{"compound": "K1 O2 Y1", "space_group": "P6₃/mmc, hexagonal", "method": "G0W0 from r2SCAN, before the exciton", "calculated G0W0 band gap without excitonic effects [eV]": 6.46}
{"compound": "Cu1 Li1 O2", "space_group": "P2₁/c, monoclinic", "method": "G0W0 from r2SCAN, before the exciton", "calculated G0W0 band gap without excitonic effects [eV]": 1.70}
{"compound": "C1 F1 O3 Pb1 Rb1", "space_group": "P-6m2, hexagonal", "method": "G0W0 from r2SCAN, before the exciton", "calculated G0W0 band gap without excitonic effects [eV]": 5.70}
{"compound": "disodium tellurite (Na₂TeO₃)", "space_group": "P2₁/c, monoclinic", "method": "G0W0 from r2SCAN, before the exciton", "calculated G0W0 band gap without excitonic effects [eV]": 5.44}
{"compound": "Al6 O11 Sr4 Te1", "space_group": "Cm, monoclinic", "method": "G0W0 from r2SCAN, before the exciton", "calculated G0W0 band gap without excitonic effects [eV]": 4.74}
{"compound": "LiPb2Br5", "space_group": "C2/c", "method": "G0W0 from r2SCAN, before the exciton", "calculated G0W0 band gap without excitonic effects [eV]": 4.53}
{"compound": "CsGaS₂-mC16", "method": "G0W0 from r2SCAN, before the exciton", "calculated G0W0 band gap without excitonic effects [eV]": 5.21}